Calculated properties

We ran optB88-vdW//rev-vdW-DF2 on the reaction CoCp(CO)2* → Co(cyclo[CCHCHCHCH])(CO)2* + H* on Si-terminated CoSi2(111) precovered with 16.1 Si per nm² (surface cell area 1.49 nm²) (remark: the same calculation in rev-vdW-DF2 missed its lab check on clean surfaces' barriers; the barrier may be too high, as the path starts above the reactants' lowest state; the barrier may be too low, as DFT didn't follow the whole path) and found that its activation energy from the adsorbed reactant is 0.90 eV and its TS energy vs. gas-phase reactant is -0.07 eV.
When a surface P atom (bonded to 3 In, and to Si of the adsorbate; 0.3 Å below the adsorbate-free surface's top heavy atom) beside the adsorbed product of the step SiMe3(NMe2) → SiMe3* + NMe2* on pristine InP(110) (coverage = 0.68/nm2) is calculated with PBEsol ΔSCF on r²SCAN+rVV10 geometries (remark: its lab check passed, but had no case like this; the product may have lower forms), the E$_B$(P 2p3/2) (adsorbate-free surface E$_{vac}$ = 0, calibrated to one experimental line) is 133.72 eV and the phosphorus 2p3/2 core-electron binding energy shift (ΔCEBE) from the same level in the substrate is 0.21 eV.
When the reaction Hf(NMe2)4 → C8H23HfN4* + H* (by C-H scission; Hf(NMe2)4 = tetrakis(dimethylamido)hafnium) at a full inhibitor layer of aniline (bound by aniline → C6H6N* + ½ H2; 4.3 per nm²) on pristine NiAl(110) (0.92 nm² supercell) is calculated with r²SCAN+rVV10 (remark: not checked against measurements; a higher saddle may lie on the way; an unconfirmed saddle; the inhibitors move aside, over an unknown barrier), the transition-state energy relative to the separated reactants is 2.30 eV, the activation barrier from the adsorbed state is 3.07 eV and the inhibitor-induced shift in transition-state energy (inhibited minus uninhibited surface, each at its best site) is 3.79 eV.
We ran DFT-PBEsol on the band of the Si-O stretch of OH bonded to Si (mixed with the bend of OH bonded to Si; the lower in wavenumber of 2 such; one mode per cell) at the reacting site after the step H2O(g) → OH* + H* (at the two atoms of one dimer (bare Si and bare Si)) on silicon (001) (clean, 2x1 reconstruction) (cell area 2.4 nm²) (remark: the product may have lower forms) and found that its wave number (harmonic) is 777 cm^-1.